Simulation summary

## beta-Ga2O3 [No. 12], Be(Ga), charge 0, spin 1/2, on the Ga site with 4 O at a mean 1.84 Å, about Cs symmetry, nucleus: Ga with 4 O at 1.83 to 1.88 Å, 4.38 Å from the atom with the most spin
DFT-HSE06 results
remark: the isotropic part lacks core polarization
Fermi contact term for ⁶⁹Ga: -2.56 MHz
Ga-69 dipolar hyperfine constant A_dip (A∥ = A_iso + 2A_dip): 0.20 MHz

## the reaction MoO2F2* → MoOF2* + O* on Mo(110) precovered with 10.7 O per nm², 1.12 nm² cell
optB88-vdW//rev-vdW-DF2 results
remark: the same calculation in rev-vdW-DF2 missed its lab check on clean surfaces' barriers; the layer rearranges into a higher form than its reference, and a lower one may exist; the layer has a lower arrangement that the search missed; the barrier may be far too high, as the path may not begin at the reactant's lowest pose
intrinsic activation energy of the surface step, from the adsorbed reactant: 0.90 eV

## a-In–Ga–Zn–O with cation ratio In:Ga:Zn = 1:1:2, H that isn't a hydroxyl's at an O vacancy holding one H (charge 0; with one electron trapped on metals)
LAK on r2SCAN geometries results
remark: not checked against measurements; a learned potential made the glass; such forms are almost never the stable ones; some sites may ionize in a larger cell; some sites have a separate and much higher structure than the next lower charge's
¹H isotropic hyperfine coupling a_iso averaged over 22 sites: 39 MHz
¹H isotropic hyperfine coupling a_iso (lowest of 22 sites): 1.0 MHz
max. a_iso(¹H) over 22 sites: 198 MHz
1σ scatter of the ¹H Fermi contact coupling over 22 sites: 47 MHz
¹H Fermi-contact hyperfine coupling, mean of the 4 sites with 1 bonded Ga and 1 bonded Zn: 29 MHz
¹H Fermi-contact hyperfine coupling, mean of the 3 sites with 1 bonded In and 1 bonded Zn: 59 MHz

## gaseous Ge(MeCp)2, name: bis(methylcyclopentadienyl)germanium
binary-encounter-Bethe (BEB) theory on Hartree-Fock orbitals with an ωB97M-V threshold results
remark: not checked against measurements
electron collisional ionisation rate coefficient in a Maxwellian plasma with kT_e = 2 eV: 1.8e-15 m³/s
electron collisional ionisation rate coefficient in a Maxwellian plasma with kT_e = 3 eV: 1e-14 m³/s
electron collisional ionisation rate coefficient in a Maxwellian plasma with kT_e = 5 eV: 5.3e-14 m³/s
electron collisional ionisation rate coefficient in a Maxwellian plasma with kT_e = 10 eV: 2.4e-13 m³/s

## amorphous In2O3, In atom (bonded to 6 O; 2.37 Å from the defect) at an O vacancy (charge +2; the missing O was bonded to 4 In; nearest metals In at 2.4 Å, In at 2.4 Å, In at 2.4 Å, In at 2.5 Å and In at 3.1 Å)
DFT-r2SCAN results
remark: not checked against measurements; a learned potential made the glass; without the cell's charged background, about 0.2 eV higher per unit of positive charge; with the core hole its sign may differ
initial-state ΔBE(In 1s) vs. the In mean in the defect-free film: -0.03 eV
initial-state In 1s core-level binding energy shift relative to the same atom in the defect-free structure: 0.09 eV

## diamond cubic Si, Au(Si)-Bi(Si) complex, spin magnetic moments of 0 and 1 μB in charge states 0 and -1, respectively
HISS results
remark: the spin is unsure; such values missed their lab check
vertical emission energy for radiative electron capture at charge state 0: 0.43 eV
vertical optical transition energy for electron ionization at q = -1: 0.69 eV
vertical emission energy for radiative hole capture at charge state -1: 0.73 eV
vertical excitation energy from the VBM to the defect level, initial charge state 0: 0.99 eV

## subsurface interstitial H under the Ti(0001) surface, 1.9 H atoms/nm², most stable site up to 2.15 Å deep
rev-vdW-DF2 results
remark: this method missed its lab check on pure metals; magnetic, but relaxed without spin
ΔE_abs for ½ H2(g) → H(abs) (exothermic negative): -0.46 eV
E_rel with respect to H_ads: 0.62 eV

## cubic GaAs, As(Ga)-C(As) complex, most stable geometry for each charge state
DD-r2SCAN results
E(−1/0) - E_VBM: 1.00 eV
pressure dependence of the (0/-1) level above EV, d(ET − EV)/dP: 26 meV/GPa
pressure coefficient of the (0/-1) transition level relative to the conduction band, as depth below the CBM: 88 meV/GPa

## uncovered (111) face of copper, In atom (bonded to 3 Cu of the surface) of reacted InI3 (split into In (on Cu) and 3 × I (on Cu)), 1.14 nm⁻² coverage
PBEsol ΔSCF on r2SCAN+rVV10 geometries results
remark: its lab check passed, but had no case like this; its calibration, in a metal, may not carry over; other products may be lower
EB(In 3d5/2) (EF = 0, calibrated to one experimental line): 444.13 eV

## bare (100) surface of ZrN, ordered monolayer of the amine C12H27N (R-NH2 → RNH2*, R = dodecyl), Γ = 3.82 molecules nm⁻², 2/cell
rev-vdW-DF2 results
count of tail torsion angles in the gauche state: 0 per cell
average number of bonds between adsorbate and surface, Nb: 1 per molecule
mean bonding distance between nitrogen in the molecule and zirconium in the surface: 2.46 Å

## amorphous ternary oxide containing gallium and zinc in a mole ratio of 5 to 1, Ga atom (with a share of the trapped electrons; neighbours O at 1.94, 1.96 and 1.98 Å; nearest metal Ga at 2.87 Å; 1.65 Å from the defect) at an O vacancy (charge 0; the missing O was bonded to 3 Ga; nearest metals Ga at 1.6 Å, Ga at 1.7 Å, Ga at 2.1 Å, Zn at 2.8 Å and Ga at 3.0 Å)
HSE06 ΔSCF on r2SCAN geometries results
remark: not checked against measurements; a learned potential made the glass
gallium 2p core-level binding energy minus its mean value in the film without defects: -0.82 eV

## GaN(000-1) surface with hydrogen adatoms, reaction InCH3(g) → InCH3* (adsorption of a growth species), H on 3 of every 4 surface atoms, 1.05 nm² slab cell
rev-vdW-DF2//r2SCAN+rVV10 results
remark: not checked against measurements
energy change on adsorption ΔE: -1.07 eV

## wurtzite AlN [No. 186], O(N)-Ti(Al) complex, charge 0, spin 1, about Cs symmetry, nucleus: Al with 4 N at 1.84 to 1.91 Å, 3.15 Å from the atom with the most spin, mean of 2 alike
DFT-HSE06 results
integrated spin magnetization in the atom's Voronoi volume: 0.006 electrons
s-projected spin magnetization within the atom's PAW sphere: 0.001 electrons
net p-electron spin within the atom's projector augmented-wave sphere: 0.002 electrons

## the gas-phase ligand exchange WH3F3 + SiH4 → WH4F2 + SiH3F
ωB97M-V//ωB97X-D3(BJ) results
remark: not checked against measurements
enthalpy barrier at 298 K with respect to the free reactants on the singlet potential energy surface: 32.1 kJ mol⁻¹

## TiSi2 [Fddd], free-standing 1.24 nm thick (111) film, with a the shortest axis and c the longest, 20 atomic layers, both faces Si-terminated and cut 0.28 Å above the next Si layer, with 4.4 O atoms/nm² adsorbed in an ordered layer on the top face, 300 K, current along [10-1]
PBEsol on rescaled r2SCAN geometries results
remark: not checked against measurements; partly reconstructed from the ideal cut; for the clean film: partly reconstructed from the ideal cut
G_bal/G_bal,clean along the same crystal direction: 0.928

## Al(CH3)2Cl–Br bond-breaking step Al(CH3)2BrCl* → Al(CH3)2Cl* + Br* on Al-terminated D023-ZrAl3(110)
r2SCAN+rVV10//rev-vdW-DF2 results
remark: the same calculation in rev-vdW-DF2 missed its lab check; DFT didn't follow the whole path
intrinsic activation energy of the surface step, from the adsorbed reactant: 0.48 eV

## the aqueous cleavage of the Si-N bond of Si(OH)3-NHSiH3 (a cluster model of silicon nitride) by water, 1 further explicit water, in pure water, associative path
ωB97M-V/SMD//B3LYP-D4 results
remark: this method missed its lab check; ωB97M-V's Si-N barriers are far below those from measured etch rates
largest free energy barrier at 25 °C measured from the reactants or any preceding minimum: 98.7 kJ mol⁻¹
log10 of the per-bond transition state theory rate in s⁻¹ at 25 °C in pure H2O: -4.5

## a-In–Ga–Zn–O with cation ratio In:Ga:Zn = 2:3:1, Ga atom (bonded to 4 O; 3.29 Å from the defect) at interstitial H (charge -1; as H on metal; nearest metals In at 1.7 Å, Zn at 2.7 Å, Zn at 2.9 Å, Ga at 3.3 Å and Ga at 3.8 Å)
DFT-r2SCAN results
remark: not checked against measurements; a learned potential made the glass; usually not the lowest form at this charge; includes a lasting rearrangement of the glass; without the cell's charged background, about 0.2 eV higher per unit of positive charge; with the core hole its sign may differ
initial-state ΔBE(Ga 1s) vs. the Ga mean in the defect-free film: 0.09 eV
initial-state Ga 1s core-level binding energy shift relative to the same atom in the defect-free structure: -0.01 eV

## dissociation of adsorbed C2H2 into 2 CH* on Al/Co-terminated CoAl(110) precovered with 4.4 AlCl nm⁻², simulation cell of 0.91 nm² in the surface plane
rev-vdW-DF2 results
remark: the barrier may be too high, as the path starts above the reactants' lowest state
transition-state C–C bond length for the bond being broken: 2.12 Å
abs(ν_imag) at the TS, rigid slab: 300 1/cm
net atomic Bader charges summed over the adsorbate in the transition state: -1.98 e
zero-point energy correction to the forward activation energy: -0.07 eV

## zinc-blende SiC, Rh(Si), spin magnetic moments of 1 and 2 μB in charge states 0 and -1, respectively
DFT-r2SCAN results
remark: one charge would lose its carrier to a band; this method missed its lab check
E(−1/0) - E_VBM: 1.82 eV
E_CBM - E(−1/0): -0.10 eV

## IrO2 [No. 136], magnesium diffusing by the vacancy mechanism, replacing iridium, with an iridium-site vacancy as its partner
DFT-r2SCAN results
remark: this method missed its lab check; a structure wasn't relaxed in its final electronic state
activation energy for diffusion with a frozen-in vacancy concentration: 5.05 eV

## InAl3As4 [P-43m], Rh on Al's site, an ordered alloy, with the pure elements as reservoirs
DFT-HSE06 results
remark: a hybrid suits this metal reservoir poorly; not checked against measurements
defect formation energy E^f for a mid-gap Fermi level: 2.09 eV
defect charge state q (EF at midgap): 0.00 e
formation energy (charge +1, Fermi level at VBM): 1.60 eV
formation energy (charge 0, Fermi level at VBM): 2.09 eV
formation energy (charge -1, Fermi level at VBM): 3.19 eV
formation energy (charge -2, Fermi level at VBM): 4.97 eV

## fluorinated anatase TiO2(101) carrying 10.3 F/nm², reaction Ti* + 4 F* + 2 Ga(NMe2)3(g) → Ti vacancy + TiF2(NMe2)2(g) + 2 GaF(NMe2)2(g) at a top Ti atom (originally bonded to 4 O and 2 F), lateral cell area of 1.16 nm²
rev-vdW-DF2//r2SCAN+rVV10 results
remark: r2SCAN+rVV10 missed its lab check on which materials etch
ΔE_rxn per atom removed (overall reaction): 3.17 eV

## [Co(C2H4NO2)(OH)(H2O)3]⁺ in aqueous solution, octahedral, singlet, ligand bound by 1 amine N and 1 carboxyl O; ligand, in any protonation state: glycinate
B3LYP-D4/C-PCM with no outer waters results
length of the O–H bond to the most positive H atom: 0.973 Å
vibrational ZPE: 429.1 kJ mol⁻¹
Co coordination number: 6

## gaseous As(OH)(OiPr)2, name: hydroxydiisopropoxyarsine
G0W0@ωB97X-D3(BJ)//ωB97X-D3(BJ) results
binding energy of occupied level 1 counted down from the HOMO, degenerate levels counted once: 9.9 eV
binding energy of occupied level 2 counted down from the HOMO, degenerate levels counted once: 10.4 eV
binding energy of occupied level 3 counted down from the HOMO, degenerate levels counted once: 11.0 eV
binding energy of occupied level 4 counted down from the HOMO, degenerate levels counted once: 12.0 eV
binding energy of occupied level 5 counted down from the HOMO, degenerate levels counted once: 12.4 eV
binding energy of occupied level 6 counted down from the HOMO, degenerate levels counted once: 12.7 eV

## GeSe2 glass, one Cl2 molecule, energetically preferred site in one glass model, centered 3.25 Å from the nearest atom of the unperturbed network, closest approach Cl–Se at 2.69 Å
rev-vdW-DF2 on r2SCAN+rVV10 geometries results
remark: not checked against measurements; a learned potential made the glass; for the intact gas, which may also react with the glass; the gas is partly an ion, which semilocal DFT favours
E_sol (vs. free gas, < 0 if bound): -0.84 eV

## a-In–Ga–Zn–O with cation ratio In:Ga:Zn = 2:1:3, O atom (bonded to 2 In and 2 Zn; 3.00 Å from the defect) at interstitial H (charge -1; as H on metal; nearest metals Zn at 1.7 Å, Zn at 1.7 Å, Zn at 2.6 Å, Zn at 2.7 Å and Zn at 3.0 Å)
HSE06 on r2SCAN geometries results
remark: such values missed their lab check; a learned potential made the glass; usually not the lowest form at this charge; includes a lasting rearrangement of the glass
¹⁷O QCC (C_Q): 2.34 MHz

## H interstitial in amorphous In-Hf-O (In:Hf = 5:1), mean of the values at the individual sites
DFT-r2SCAN results
remark: a learned potential made the glass; not checked against measurements; leaves out levels buried in the valence band, so may be too shallow; some of its traps are shallow in r2SCAN, and may ionise in a larger cell
occupied KS defect state energy referenced to the conduction-band minimum in the -1 charge state, as OH beside two trapped electrons: -0.41 eV

## Ga vacancy near the SiO2/GaN(1-100) interface, 6.2-Å depth into GaN relative to interface 2, bonded to 4 N atoms
DFT-r2SCAN results
remark: one site in one model; the defect moves or rebonds away from this site; a broken-symmetry spin state; the same calculation in HSE06 missed its lab check
disproportionation energy U_eff for 2 D^q → D^(q+1) + D^(q−1), q = +2: 0.05 eV
disproportionation energy U_eff for 2 D^q → D^(q+1) + D^(q−1), q = +1: -0.03 eV

## NiAl [Pm-3m], randomly placed Sn atoms on Al sites, 11.8 per 100 lattice sites, or 24% of the Al sites
DFT-PBEsol results
minimum Sn–Sn nearest-neighbor distance: 2.93 Å
minimum interatomic distance r_min for Sn-Al pairs: 2.83 Å
minimum interatomic distance r_min for Sn-Ni pairs: 2.51 Å
minimum Al–Al nearest-neighbor distance: 2.77 Å
minimum interatomic distance r_min for Al-Ni pairs: 2.37 Å
minimum Ni–Ni nearest-neighbor distance: 2.67 Å

## a-HfO2 functionalized with OH at 6.7 groups/nm², surface O atom (bonded to H and Hf, and to Sn of the adsorbate; level with the adsorbate-free surface's top heavy atom; one of 2 alike) beside intact adsorbed SnCl4, 0.84 nm⁻² coverage
r2SCAN ΔSCF on r2SCAN+rVV10 geometries results
remark: its lab check passed, but had no case like this; one small patch, and a learned potential made the glass
O 1s BE (vs. E_vac of the adsorbate-free surface, one-point calibration to experiment): 536.59 eV
EB(O 1s) − EB(substrate O 1s): 2.25 eV
O 1s XPS shift due to initial-state effects, measured from the substrate's own peak: 1.18 eV
O 1s XPS shift due to final-state effects, measured from the substrate's own peak: 1.07 eV

## CH3 adsorbed on Ir(211) precovered with 1.6 (MeCp) per nm², 1.82 nm² cell
optB88-vdW//rev-vdW-DF2 results
remark: the same calculation in rev-vdW-DF2 missed its lab check on clean surfaces; the clean surface's cell may differ in width
E_ads − E_ads(clean surface), positive if weaker: 0.10 eV